DFT results

[harmonic transition-state theory on RPBE//rev-vdW-DF2] reaction Co(iPr-dad)2* → Co(CH3CH(CH3)NCHCNCH(CH3)CH3)(iPr-dad)* + H* on Co/Si-terminated CoSi(100) precovered with 14.1 Si per nm², 1.56 nm² cell, iPr-dad: 1,4-diisopropyl-1,4-diazabutadiene (remark: the surface itself rearranges; may be too fast, as any rise to the separated fragments isn't counted): base-10 logarithm of the reactive sticking coefficient at 300 °C = -18.4
[HSE06 on r2SCAN geometries] heavily boron-doped In₂O₃ (Ia-3) with 6.25% indium-site substitution (1.9×10²¹ cm⁻³), periodically repeated neutral dopants, site with 6 O neighbors and point symmetry 1, r2SCAN lattice constants of the pristine host, no SOC (remark: not checked against measurements; another form is close in energy, and other methods may prefer it): calculated average position of the impurity-derived gap band with respect to the valence band top = 0.16 eV, calculated bottom of the impurity band in the band gap, measured from the valence band maximum = 0.08 eV, calculated highest energy of the in-gap dopant band relative to the VB edge = 0.24 eV, degree of filling of the impurity band in the forbidden gap = 100 %, fraction of the in-gap impurity band localized on B = 0.0 %, degree of localisation of the in-gap impurity band on the atoms neighbouring B = 60 %
[ωB97M-V//ωB97X-D3(BJ)] gas-phase reaction TiClI₃ + HCl → TiCl₂I₂ + HI (remark: this method missed its lab check on activation energies): enthalpy of activation at 298 K (singlet pathway, from separated reactants) = 57.9 kJ mol⁻¹
[r2SCAN+rVV10] Pca2₁ Hf₀.₅Zr₀.₅O₂ with Al on 6.25% and Ta on 6.25% of the cation sites, uniform switching with polar-spacer interchange, (001) film, ε_biax = -2%, one quasirandom Hf₁₄Zr₁₄Al₂Ta₂O₆₄ cell: mean anion displacement relative to the cations = 0.558 Å, Z* of an anion averaged over its travel = -2.05 e
[HSE06] alpha-quartz SiO2 (space group P3221), Mg on Si's site next to S on O's site, in its lowest form at each charge (remark: not checked against measurements): defect relaxation volume for q = 0 = 7.8 Å³, rate of change of formation energy with (001) in-plane biaxial tensile strain at charge 0 = 13 meV/%, lowest slope of formation energy vs. tensile strain among defect orientations, uniaxial stress along [100], charge 0 = -74 meV/%, rate of change of the formation energy with uniaxial-stress tensile strain along [100], q = 0, highest value over orientations = 70 meV/%
[HSE06 on r2SCAN+rVV10 geometries] h-BN-like ZnO with 8.33% Cd substitution on the cation sublattice, layers constrained to be planar, epitaxial constraint: wurtzite-phase (0001), biaxial strain +3%, single quasirandom configuration, Zn₄₄Cd₄O₄₈ (remark: this method missed its lab check): calculated band gap (counting any defect levels) = 2.63 eV
[r2SCAN] non-crystalline InGaZnO₄ formed by cooling at 3 kelvin per picosecond, O atom (bonded to 1 In, 2 Ga and 1 Zn; 3.79 Å from the defect) at an O vacancy with one H 3.4 Å away (charge -1; as H on metal; the missing O was bonded to 2 Ga and 2 Zn; the metals nearest to the vacant site are Zn at 1.3 Å, Zn at 1.6 Å, Ga at 2.3 Å, In at 2.8 Å and Ga at 3.2 Å) (remark: not checked against measurements; a learned potential made the glass; it may ionize in a larger cell; metals trap two of the electrons, and in HSE06 such forms are almost never as stable as charge +1; without the cell's charged background, about 0.2 eV higher per unit of positive charge; with the core hole its sign may differ): O 1s binding energy shift in the initial-state approximation, relative to the O mean in the pristine film = 0.37 eV, initial-state oxygen 1s core-electron binding energy minus that of the same atom without the defect = 0.03 eV
[PBEsol] polar orthorhombic (Pca21) HfO₂ with Sc on 6.25% of the cation sites and H on 3.12% of the anion sites, zero stress, one Hf₃₀Sc₂O₆₂H₂ SQS supercell, coherent switching, oxygen moving across the cation planes, Pbcm pathway (remark: the same calculation in r2SCAN+rVV10 missed its lab check; real films switch at far lower fields): intrinsic E_c from the steepest slope of the path (forward) = 17.2 MV/cm, intrinsic E_c from the steepest slope of the path (backward) = 17.2 MV/cm
[r2SCAN on HSE06 geometries] beta-gallium(III) oxide, Br-on-O substitution, charge +2, spin 1/2, on the O site with 3 Ga at a mean 1.91 Å, about C1 symmetry, nucleus: Ga with 4 O at 1.80 to 1.93 Å, 1.93 Å from the atom with the most spin (remark: this charge is never the stable one): ⁶⁹Ga quadrupole coupling constant = 28.7 MHz, spin density integrated over the atom's Voronoi cell = -0.007 electrons
[LDA] anion-doped polar o-Hf₀.₅Zr₀.₅O₂ with 3.12% of the anion sites occupied by N and 1.56% of the O sites vacant as charge compensation, ε = -2% (biaxial), (001) film, Hf₁₆Zr₁₆O₆₁N₂ SQS supercell, uniform P reversal, oxygen moving across the cation planes via a Pbcm structure (remark: the same calculation in r2SCAN+rVV10 missed its lab check; real films switch at far lower fields): intrinsic E_c from the steepest slope of the path (forward) = 20.6 MV/cm, intrinsic E_c from the steepest slope of the path (backward) = 20.8 MV/cm
[r2SCAN+rVV10] clean NiSi(010) (Pnma setting, b the shortest axis), surface Si atom (bonded to 4 Ni and Si, and to C and B of the adsorbate; level with the adsorbate-free surface's top heavy atom) beside intact adsorbed BMe3, adsorbate coverage of 0.89 per nm² (remark: the thin slab distorts; the surface is metastable, as it has a lower form): smallest bond length d(Si–Ni) = 2.27 Å, largest bond length d(Si–Ni) = 2.37 Å, bonded Si–Si distance = 2.45 Å, bond length between surface Si and adsorbate C = 2.16 Å, bond length between surface Si and adsorbate B = 2.17 Å
[harmonic transition-state theory on rev-vdW-DF2] AlH(CH₃)₂* → Al(CH₃)₂* + H* on Al-precovered Al/Ir-terminated IrAl(110) (3.9 Al/nm²), supercell area of 1.02 nm² (remark: this method missed its lab check on clean surfaces' barriers; it may split as it lands; no saddle was found on the path): base-10 logarithm of the forward reaction rate constant in s⁻¹ at 200 °C = 11.0, base-10 logarithm of the forward reaction rate constant in s⁻¹ at 300 °C = 11.6, base-10 logarithm of the forward reaction rate constant in s⁻¹ at 400 °C = 12.1